DFT results

Q: What does LDA give for polar orthorhombic (Pca21) Hf0.5Zr0.5O2 with La on 12.5% of the cation sites and compensating vacancies on 3.12% of the O sites (stress-free, one quasi-random Hf14Zr14La4O62 cell, single domain, axis 1 the long one and 3 along the polarization as counted from fluorite) (remark: not checked against measurements; functionals disagree widely)?
A: The piezoelectric constant d33 is -0.7 pm/V and the piezoelectric constant d33,f of a clamped film (along c) is -2.02 pm/V.

Task: estimate the ωB97M-V//ωB97X-D3(BJ) result for gaseous LaI2 (name: lanthanum diiodide) (remark: not checked against measurements).
Answer: adiabatic ionization energy 5.90 eV and adiabatic electron affinity 1.61 eV

Q: What does PBEsol on HSE06 geometries give for the V$_{\mathrm{Hf}}$–V$_{\mathrm{O}}$ center in tetragonal hafnium(IV) silicate (HfSiO$_{4}$) (I4$_{1}$/amd) (charge -3, spin 1/2, about Cs symmetry, nucleus: O with 1 Si at 1.63 Å and 2 Hf at 2.19 to 2.28 Å, 1.63 Å from the atom with the most spin) (remark: the sign means little, as η is near 1)?
A: The quadrupole coupling eQVzz/h of ¹⁷O is 3.09 MHz.

Q: What does HSE06 give for the N dopant at the O site of amorphous In-Zn-O with cation ratio In:Zn = 1:2 (average over sites) (remark: a learned potential made the glass; not checked against measurements, and a related check on crystals missed; a single hole may be bound too weakly)?
A: The transition level below conduction band (+1/0) is 0.38 eV, the transition level below conduction band (0/-1) is 0.61 eV, the transition level above valence band (+1/0) is 1.69 eV and the transition level above valence band (0/-1) is 1.45 eV.

Q: What does r2SCAN+rVV10 give for one Ni adatom on free-standing monolayer 1H-MoS$_{2}$ with one Mo replaced by Re (adsorption minimum, periodically repeated 81-atom sheet) (remark: the spin state depends on the k-mesh)?
A: The highest filled level relative to the vacuum (on the atom's side) is -4.42 eV and the lowest empty level relative to the vacuum (on the atom's side) is -4.24 eV.

Task: estimate the ωB97M-V/SMD//B3LYP-D4 result for the first transition state in the aqueous cleavage of the Zn-O bond of Zn(OH)(H2O)2-OGa(OH)2(H2O) (a cluster model of an oxide of In, Ga, Zn or Sn, such as IGZO or ITO) by oxalic acid (3 further explicit waters, etchant at 1 mol/L, a path on which the metal first binds the new group; at this point: Zn-O forms).
Answer: Zn-O Wiberg bond order (bond to the leaving group) 0.14, intrinsic atomic orbital charge on the central Zn 1.57 e and intrinsic atomic orbital charge on the leaving O -0.94 e

Q: What does r2SCAN ΔSCF on HSE06 geometries give for a Zr atom (bonded to 7 O at 2.05 to 2.39 Å; 4.7 Å into the amorphous ZrO2 from the interface) in a stack of amorphous ZrO2 on amorphous Al2O3 (remark: atoms' shifts narrowly missed their lab check; one small model of the interface)?
A: The core-level Zr 3d binding-energy shift (relative to the mean line inside the amorphous ZrO2) is 0.18 eV.

Task: estimate the harmonic transition-state theory on RPBE//rev-vdW-DF2 result for the reaction AlH(acac)* → Al(acac)* + H* on Ir(111) (acac: acetylacetonate) (remark: a stray imaginary mode, so a lower structure may lie near; no saddle was found on the path).
Answer: log10 of the forward rate constant in s⁻¹ (200 °C) 12.6, log10 of the forward rate constant in s⁻¹ (300 °C) 12.8, log10 of the forward rate constant in s⁻¹ (400 °C) 12.9 and log10 of the backward rate constant in s⁻¹ (300 °C, per site at unit coverages) 13.1

Task: estimate the r2SCAN+rVV10 result for Y,Mo-codoped polar orthorhombic ZrO$_{2}$ (Pca2₁) with 12.5% Y and 6.25% Mo on the cation sites (stress-free, Zr$_{26}$Y$_{4}$Mo$_{2}$O$_{64}$ SQS supercell, one configuration).
Answer: mean Born effective charge of Y 4.07 e, mean Born effective charge of Zr 5.39 e, mean Born effective charge of Mo 6.21 e and mean Born effective charge of O -2.64 e

Task: estimate the r2SCAN on r2SCAN+rVV10 geometries result for Zr in place of Al at the 180° domain wall on (10-10) in wurtzite AlN (the zigzag inversion boundary IDB*, charge +1, one defect per 185 Å² of wall) (remark: not checked against measurements; uncorrected for its images' field, which can attract the wall).
Answer: binding energy to the wall (positive if they attract) 0.030 eV and size of its energy difference between the two domains 0.000 eV

Task: estimate the rev-vdW-DF2 with HSE06 band edges result for Fe$_{\mathrm{i}}$ in zinc-blende indium monophosphide (chemical potentials referenced to the elemental phases) (remark: a lower state may be missing; not checked against measurements).
Answer: formation energy with Fermi level in mid gap 2.08 eV and most stable charge with Fermi level in mid gap 1 e

Q: What does LAK on r2SCAN geometries give for an O atom (bonded to 4 Zn; 3.04 Å from the defect) at interstitial H (charge +1; as a hydroxyl; nearest metals Zn at 2.3 Å, Zn at 2.4 Å, Zn at 2.5 Å, Zn at 2.7 Å and Zn at 2.7 Å) in amorphous Ga-Zn mixed oxide with a molar Ga-to-Zn ratio of 1:5 (remark: such values missed their lab check; a learned potential made the glass; includes a lasting rearrangement of the glass; the sign means little, as η is near 1)?
A: The quadrupole coupling C_Q of ¹⁷O is -2.12 MHz.

Task: estimate the rev-vdW-DF2 result for atomic Br adsorbed on Si-terminated tetragonal MoSi2(112) precovered with 7.3 Si per nm² (1.24 nm² cell) (remark: this method missed its lab check on clean surfaces; the surface itself rearranges; the layer rearranges into a lower form than its reference; the search may have missed a lower arrangement of the layer).
Answer: adsorption energy (negative if bound) -3.09 eV and change in adsorption energy from the clean surface (positive if weaker) 0.16 eV

Q: What does rev-vdW-DF2 give for CH$_{3}$CH(CH$_{3}$)NC(CH$_{3}$)O* + O* -> CH$_{3}$CH(CH$_{2}$)NC(CH$_{3}$)O* + OH* on Co (0001) (remark: this method missed its lab check)?
A: The activation barrier from the separately adsorbed reactants is 1.47 eV.

Task: estimate the transition-state theory on rev-vdW-DF2//r2SCAN+rVV10 result for the reaction H* + H* → H2(g) (recombinative desorption) at neighbouring atoms of two dimers in one row (Ge-H and Ge-H) on H-covered Ge(001)-2×1 doped with a single As atom at the first atom's dimer-partner site (bare As (no H), cell area 2.56 nm²) (remark: r2SCAN+rVV10 missed its lab check on barriers).
Answer: log10 of the rate constant of crossing the barrier in s⁻¹ (300 °C) 2.0, log10 of the rate constant of crossing the barrier in s⁻¹ (400 °C) 3.7 and log10 of the rate constant of crossing the barrier in s⁻¹ (500 °C) 4.9

Q: What does PBEsol on HSE06 geometries give for Au$_{\mathrm{Zn}}$ in wurtzite zinc monoxide (P6$_{3}$mc) (charge +2, spin 1/2, about Cs symmetry, nucleus: Zn with 4 O at 1.94 to 2.01 Å, 2.01 Å from the atom with the most spin, mean of 2 alike)?
A: The quadrupole coupling eQVzz/h of ⁶⁷Zn is 11.4 MHz and the net spin on the atom (in its Voronoi cell) is 0.016 electrons.

Q: What does ωB97M-V/SMD//B3LYP-D4 give for aqueous-phase scission of the silicon–oxygen bond in Si(OH)F$_{2}$-OSiH$_{3}$ (a molecular model for SiO$_{2}$) by HF (3 extra explicit H2O, [etchant] = 1 M, associative pathway) (remark: this method missed its lab check; the change with temperature is unreliable)?
A: The Gibbs energy barrier at 80 °C (largest rise from the reactants or any minimum reached first) is 45.2 kJ/mol and the log10 of the Eyring rate per bond in s⁻¹ (80 °C, 1 mol/L of etchant) is 6.2.

Task: estimate the r2SCAN+rVV10 result for Cl substituting for Si at the coincidence interface of Si-terminated CoSi2(111) with two sheets of graphene (substituting on the most open Si site, one solute atom per 1.10 nm², matched at 3:7 surface cells, rotated by 10.9°, graphene strained by 0.1% and 0.1%) (remark: not checked against measurements; an idealized interface, with no sites tried inside the graphene).
Answer: segregation energy from a substitutional site in bulk CoSi2 (negative if bound) -3.40 eV

Task: estimate the r2SCAN+rVV10 result for the previously bare (111) facet of bixbyite-phase In$_{2}$O$_{3}$ on which O atoms at an areal density of 6.8 nm⁻² have each been replaced with 2 Br (A = 1.78 nm² per surface cell) (remark: a rebuilt layer, which a real surface needn't reach).
Answer: mean Bader charge before the modification (surface In bonded to 1 Br of the added atoms) 1.93 e, mean Bader charge after the modification (surface In bonded to 1 Br of the added atoms) 1.88 e, mean length of the intact back bonds to O before the modification (surface In bonded to 1 Br of the added atoms) 2.187 Å and mean length of the intact back bonds to O after the modification (surface In bonded to 1 Br of the added atoms) 2.160 Å

Task: estimate the LC-ωPBE-D3(BJ)/SMD//B3LYP-D4 result for the aqueous cleavage of the Si-O bond of Si(CH3)2(OH)-OH (a cluster model of a low-k organosilicate) by HF with H3O⁺ (3 further explicit waters, etchant at 1 mol/L, its parts already together, direct path with no adduct) (remark: this method missed its lab check; the change with temperature is unreliable).
Answer: log10 of the Eyring rate per bond in s⁻¹ (80 °C, 1 mol/L of preassociated etchant) 2.1

Task: estimate the binary-encounter-Bethe (BEB) theory on Hartree-Fock orbitals with an ωB97M-V threshold result for gaseous Se(NCO)2 (name: bis(isocyanato)selenium) (remark: not checked against measurements).
Answer: peak total electron-impact ionization cross section 11.2 Å² and electron energy at the peak of the ionization cross section 86 eV

Task: estimate the PBEsol result for GaN (wurtzite), Zn content 4.17% and Ge content 4.17% of cation sites (cell and ions relaxed to zero stress, one Ga$_{44}$Zn$_{2}$Ge$_{2}$N$_{48}$ SQS cell, single ferroelectric domain) (remark: not checked against measurements).
Answer: elastic constant C11 340 GPa, elastic constant C12 127 GPa, elastic constant C13 93 GPa, elastic constant C33 377 GPa and elastic constant C44 90 GPa

Q: What does r²SCAN give for a Zn atom (bonded to 4 O; 3.74 Å from the defect) at an O vacancy holding one H (charge +1; as H on metal; the missing O was bonded to 1 Ga and 2 Zn; nearest metals Ga at 1.8 Å, Zn at 1.9 Å, Zn at 2.3 Å, Zn at 2.6 Å and Ga at 3.3 Å) in amorphous oxide with a metal composition of In:Ga:Zn = 1:3:6 (remark: not checked against measurements; a learned potential made the glass; without the cell's charged background, about 0.2 eV higher per unit of positive charge; with the core hole its sign may differ)?
A: The initial-state Zn 1s binding-energy shift (relative to its element's mean in the defect-free film) is 0.64 eV and the initial-state Zn 1s binding-energy shift (relative to the same atom without the defect) is 0.04 eV.

Q: What does r2SCAN on r2SCAN+rVV10 geometries give for Mg on the Al site at the 180° domain boundary on the (10-10) plane in wurtzite AlN (zigzag IDB* model, biaxial basal strain Δa/a = -2%, one defect (q = -1) in each 92 Å² of wall) (remark: not checked against measurements; a deeper place may be missing; uncorrected for its images' field, which can attract the wall)?
A: The binding energy to the wall (positive if they attract) is 0.052 eV.

Task: estimate the PBE0-D3(BJ)/SMD//B3LYP-D4 with 12 explicit outer waters result for the substitution equilibrium [Au(H$_{2}$O)$_{4}$]³⁺ + Br⁻ ⇄ [AuBr(H$_{2}$O)$_{3}$]²⁺ + H$_{2}$O in aqueous medium (remark: the same calculation in ωB97M-V/SMD missed its lab check; the method's mean absolute error on like measurements is 2.2 log units).
Answer: log10 of the binding constant at 25 °C 11.9

Task: estimate the r2SCAN+rVV10 result for SiMe3(NMe2) adsorbed on Si(111), with one Cl on each top Si atom (coverage 0.87 per nm², intact) (remark: not checked against measurements).
Answer: adsorption energy (negative if bound) -0.45 eV

Task: estimate the r2SCAN+rVV10 result for the reaction Si-CH3 + NH3 → Si-NH2 + CH4 of one molecule with one Si-CH3 bond in organosilicate glass (SiCOH) with two methyl groups to three Si (modelled as Si27C18O45H54) (at one 1.83 Å bond picked for a low transition state, with the attacked Si bonded to 3 O and 1 C, and the leaving C to 3 H and 1 Si at angles of 110°, 110° and 113° to the bond) (remark: this method missed its lab check on reaction energies; the glass is a bond-switching model).
Answer: reaction energy (from the free gas and the empty glass, with the by-product removed to the gas, negative if favourable) -0.72 eV

Q: What does HSE06 give for Al$_{0.75}$Sc$_{0.25}$N (wurtzite), Mg content 8.33% and Hf content 8.33% of cation sites (cell and ions relaxed to zero stress, one Al$_{28}$Sc$_{12}$Hf$_{4}$Mg$_{4}$N$_{48}$ SQS cell, single ferroelectric domain) (remark: not checked against measurements)?
A: The piezoelectric constant e33 is 2.75 C/m², the piezoelectric constant e31 is -0.74 C/m², the piezoelectric constant e15 is -0.24 C/m² and the piezoelectric constant e31,f of a clamped film is -2.69 C/m².

Q: What does r²SCAN give for an O atom (bonded to 4 In; 3.01 Å from the defect) at interstitial H (charge +1; as a hydroxyl; nearest metals In at 2.7 Å, In at 2.8 Å, In at 2.9 Å, In at 3.0 Å and In at 3.1 Å) in amorphous oxide with a metal composition of In:Ga:Zn = 4:1:1 (remark: such values missed their lab check; a learned potential made the glass; includes a lasting rearrangement of the glass)?
A: The quadrupole coupling C_Q of ¹⁷O is 1.93 MHz and the field-gradient asymmetry η is 0.61.

Q: What does ωB97M-V//ωB97X-D3(BJ) give for the gas-phase dissociation TiCp(OH)2 → Ti(OH)2 + Cp (remark: not checked against measurements)?
A: The bond dissociation energy at 0 K is 4.00 eV.

Q: What does r2SCAN+rVV10 give for one W atom on free-standing monolayer 1H-WS2 with two neighbouring S vacancies in the upper face (remark: this method missed its lab check)?
A: The binding energy (at its deepest site, against the free atom, positive if bound) is 5.37 eV, the energy relative to the free atom (at the transition state for passing through) is -2.00 eV, the energy relative to bulk W (at its deepest site) is 2.99 eV, the energy relative to bulk W (at the transition state for passing through) is 6.36 eV, the energy relative to an adatom on the pristine sheet (at its deepest site) is -3.94 eV and the energy relative to an adatom on the pristine sheet (at the transition state for passing through) is -0.58 eV.

Q: What does PBEsol on rescaled r2SCAN geometries give for a free-standing [111] nanowire (d = 0.56 nm) of cubic ruthenium monosilicide (RuSi) (Pm-3m) (10 atoms/cell, cell formula Ru$_{5}$Si$_{5}$, 300 K, I ∥ wire axis) (remark: not checked against measurements; very sensitive to the Fermi level)?
A: The ballistic conductance (Fermi level shifted by -0.2 eV) is 1.19 G₀, the ballistic conductance (Fermi level shifted by -0.1 eV) is 1.29 G₀, the ballistic conductance (Fermi level shifted by +0.1 eV) is 2.78 G₀ and the ballistic conductance (Fermi level shifted by +0.2 eV) is 3.00 G₀.